{"formula": "Sc2PdGa3", "sg": "P63/mmc", "case": "(10-10) face, film thickness 4.6 Å", "xc": "hybrid DFT (HSE06)", "electronic density of states near the Fermi level (within about 0.2 eV) [states/eV per atom]": 0.633}
{"formula": "TiCu2Sb", "sg": "P4/mmm", "case": "As on the Sb site (As_Sb), 1 out of 8", "xc": "DFT-PBEsol", "electronic density of states near the Fermi level (within about 0.4 eV) [states/eV per atom]": 0.472}
{"formula": "orthorhombic MgGeN2", "case": "Si on the Ge site (Si_Ge), 1 out of 8", "xc": "DFT (LDA)", "remark": "doubtful: it includes the strain energy of another functional's geometry", "substitution energy [eV]": -2.39}
{"formula": "CdI2", "sg": "R-3m", "case": "ultrathin sheet, 4 monolayers", "xc": "r2SCAN+D3(BJ)", "average electron effective mass [m_0]": 0.55}
{"formula": "RbNaS", "sg": "P4/nmm", "case": "Ag on the Na site (Ag_Na), 1 out of 8", "xc": "DFT (r2SCAN)", "length of lattice vector a [Å]": 4.656, "c-axis lattice parameter [Å]": 7.563, "⟨d⟩ from the doped site to its 4 NNs [Å]": 2.753, "relative change in volume per atom [%]": -1.346}
{"formula": "Si4CSnGe2", "sg": "Cm", "xc": "DFT-PBEsol", "electronic density of states near the Fermi level (within about 0.4 eV) [states/eV per atom]": 0.176, "Hill shear modulus [GPa]": 41.50, "isotropic Young's modulus in the Voigt–Reuss–Hill (VRH) scheme [GPa]": 107.0, "highest Gamma-point phonon wavenumber of the calculated cell [1/cm]": 619.6, "VRH Poisson's ratio": 0.289, "empirical Vickers hardness estimate [GPa]": 6.266}
{"formula": "ordered Mg0.5Hg0.5SnP2", "sg": "I-4", "case": "Se on the P site (Se_P), 1 out of 16", "xc": "DFT (r2SCAN)", "substitution energy [eV]": 0.09}
{"formula": "InGa3As3Bi", "sg": "Cm", "xc": "PET-OMat-S (machine-learned potential)", "average volume per atom [Å3/atom]": 27.3}
{"formula": "Li4Si2Se5S", "sg": "Cm", "xc": "DFT-PBEsol", "ρ [g/cc]": 3.208, "mean nearest-neighbor separation [Å]": 2.327, "length of lattice vector a [Å]": 7.053, "unit-cell parameter b [Å]": 12.22, "c-axis lattice parameter [Å]": 6.138, "lattice angle β of the conventional cell [degrees]": 91.10}
{"formula": "AgInGeSe4", "sg": "I-4", "case": "neutral Ag-site vacancy (V_Ag), 35-atom simulation cell, with respect to the elemental phases", "xc": "DFT (LDA)", "remark": "doubtful: it includes the strain energy of another functional's geometry", "defect formation enthalpy ΔH_f [eV]": 1.29}
{"formula": "SrPdZnGa2", "sg": "I-4m2", "xc": "PET-OMat-S (machine-learned potential)", "C44 [GPa]": 14.91, "VRH Poisson's ratio": 0.367, "speed of sound (longitudinal, polycrystalline) [km s⁻¹]": 3.655, "polycrystalline transverse sound velocity [km s⁻¹]": 1.673, "Debye temperature (elastic) [K]": 204.0}
{"formula": "Ag2HgSiS4", "sg": "I-42m", "xc": "DFT-PBEsol", "average electron effective mass [m_0]": 0.13}
{"formula": "Ti2V2C3N", "sg": "R-3m", "case": "neutral vanadium antisite on the Ti site, 32-atom simulation cell, with respect to the elemental phases", "xc": "hybrid DFT (HSE06)", "remark": "doubtful: it includes the strain energy of another functional's geometry", "defect formation enthalpy ΔH_f [eV]": 1.48}
{"formula": "SrRh6Sb3As", "sg": "P-6m2", "case": "Ni on the Rh site (Ni_Rh) (11-fold site), 1 out of 18", "xc": "hybrid DFT (HSE06)", "substitution energy [eV]": 0.99}
{"formula": "Ba2MoO4", "sg": "I4/mmm", "case": "(001) surface, 6.7 Å film", "xc": "DFT (r2SCAN)", "remark": "doubtful: the cell, or its vacuum, may be too small for this result", "vacuum work function [eV]": 1.41}
{"formula": "ordered Mg0.5Zn0.5S", "sg": "Pmc21", "case": "(0 1 0) face, film thickness 6.8 Å", "xc": "PBEsol+D3", "electron affinity χ [eV]": 3.41}